First-principles data

MgO (100) with an AgLaOS (102) overlayer | r2SCAN+rVV10 with HSE06 band edges | VBO (film relative to the substrate): 1.67 eV | CBO (film relative to the substrate): -2.63 eV
Si/Ge on Si0.75Ge0.25(001) | HSE06 with spin–orbit coupling | CBO (second layer relative to the first layer): 0.548 eV | VBO (first layer relative to the second layer): -0.926 eV | computed energy gap of the first layer: 0.961 eV | computed energy gap of the second layer: 0.583 eV; vs experiment: the interface of Ge with Si: valence band offset 0.17 eV (in size, strained Si on Ge(001), calculated deformation potentials used, core-level photoemission); the interface of Si with Ge: conduction band offset 0.24 eV (in size, 298 K, n-Ge on p-Si heterojunction, capacitance-voltage)
film of In (101) on Sc₂C (0001) | r2SCAN+rVV10 | interfacial work of separation: 2.32 J/m2 | shortest film–substrate distance: 3.15 Å | contact potential: -0.259 eV
CdO (100) with an InGaN₂ (010) [wurtzite (10-10)] overlayer | r2SCAN+rVV10 with HSE06 band edges | VBO (film relative to the substrate): 0.933 eV | CBO (film relative to the substrate): 1.65 eV
P-3m1 SiTe2(0001) on R-3m GeSb2Te4(0001), fit 2 | r2SCAN+rVV10 | shortest film–substrate distance: 3.78 Å | interfacial dipole energy: 0.0401 eV
Al₂Sr₃As₄ (C2/c) | r2SCAN+rVV10 | density: 4.27 g/cm3 | energy above the lowest-energy combination of other phases: -42 meV per atom | cohesive energy of the solid: 4.01 eV/atom; vs experiment: density 4.259 g/cm³ (monoclinic, 200 K, from X-ray cell)
Fm-3m Au(111) on Fm-3m Na2S(111) | r2SCAN+rVV10 (remark: this method failed a lab check: work of separation) | interfacial work of separation: 0.594 J/m2
film of ZnSnF₆ (112̄0) on MgF₂ (100) | r2SCAN+rVV10 | interfacial work of separation: 0.909 J/m2 | shortest film–substrate distance: 1.97 Å | interfacial dipole energy: 0.557 eV
HfSc (P6̄m2) | r2SCAN | volume per atom: 23.2 A^3/atom
1L-WTeS/1L-MoSeTe | r2SCAN+rVV10 with HSE06 band edges | CBO (top layer relative to the bottom layer): -0.893 eV
Nb₃Ge (100)/InPO₄ (011) | r2SCAN+rVV10 with HSE06 band edges (remark: this method failed a lab check: a barrier's change between two metals on one substrate) | n-type Schottky barrier: 1.11 eV | p-type Schottky barrier: 3.41 eV
1L-PtSeTe/1L-WSe₂ | r2SCAN+rVV10 with HSE06 band edges | CBO (top layer relative to the bottom layer): -0.197 eV
La₃AsO₆ (Cmc2₁) | HSE06 | computed direct gap Eg^dir: 4.45 eV
Hf₂Si (101)/AlAs (110) | r2SCAN+rVV10 with HSE06 band edges (remark: this method failed a lab check: a barrier's change between two metals on one substrate) | n-type Schottky barrier: 1.00 eV | p-type Schottky barrier: 0.979 eV
HfSiS–single-layer InSe interface | r2SCAN+rVV10 | unrelaxed work of separation W_sep: 0.288 J/m2 | equilibrium interlayer distance deq: 3.12 Å | contact work function: 4.75 eV | vacuum level (VL) shift due to the added sheet: -0.0278 eV
1L-HfS₃/1L-HfS₂ | HSE06 with r2SCAN's spin-orbit shift | computed energy gap of the bottom layer: 2.01 eV | computed energy gap of the top layer: 1.94 eV
1L-MoSe₂/1L-TiNBr | r2SCAN+rVV10 (remark: unreliable, as it has next to no gap) | binding energy between the layers: 13.3 meV/Å^2 | van der Waals gap: 3.52 Å | interface dipole potential step: 0.0550 eV
amorphous Mg₀.₉Sc₀.₁O₁.₀₅/GaN interface | r2SCAN (remark: a learned potential made the glass) | density of the insulating layer: 2.98 g/cm3 | electronic dielectric constant of the gate insulator: 3.02
Ba₃In₂O₆ (001) with a SrS (100) overlayer, fit 2 | r2SCAN+rVV10 with HSE06 band edges | VBO (film relative to the substrate): 0.805 eV | CBO (film relative to the substrate): 2.11 eV
film of Pt (111) on SrPd₅ (0001) | r2SCAN+rVV10 | interfacial work of separation: 3.53 J/m2 | shortest film–substrate distance: 2.72 Å | contact potential: 0.626 eV
Cu(111) on TeO2(100) (paratellurite structure) | r2SCAN+rVV10 with HSE06 band edges | n-type Schottky barrier: 1.61 eV
film of orthorhombic SrZrO₃ (010) on BaCu₂O₂ (001) | r2SCAN+rVV10 | interfacial work of separation: 2.48 J/m2 | shortest film–substrate distance: 1.97 Å | interfacial dipole energy: 0.889 eV
film of HfW₂ (111) on La₂O₂S (0001) | r2SCAN+rVV10 (remark: this method failed a lab check: work of separation) | interfacial work of separation: 1.98 J/m2
Pm-3m Ca3BiN(110) on F-43m NbFeSb(110) | r2SCAN+rVV10 with HSE06 band edges | VBO (film relative to the substrate): -0.124 eV | CBO (film relative to the substrate): -0.672 eV